Simulation summary

Crystal & Case & Functional & Remark & Lower bound for the imaginary frequency ν‡ at the saddle point [cm-1] \\
\hline
unfunctionalized a-InGaZnO$_4$ & reaction ZrCl4 → ZrCl3* + Cl* (dissociative adsorption), in-plane supercell area of 1.16 nm² & r2SCAN+rVV10 & one patch of a glass that a learned potential made; so low a frequency is only rough & 77 \\
α-cristobalite SiO$_2$(101) surface with 4.9 single silanol groups/nm² & reaction O-SiH(NMe2)2* + OH → O-SiH(NMe2)(OH)* + NMe2 (ligand's substitution by a radical; following O-H* + SiH(NMe2)3 → O-SiH(NMe2)2* + HNMe2; the grafted Si is bonded to one O of the surface), in-plane supercell area of 1.63 nm² & r2SCAN+rVV10 & so low a frequency is only rough & 91 \\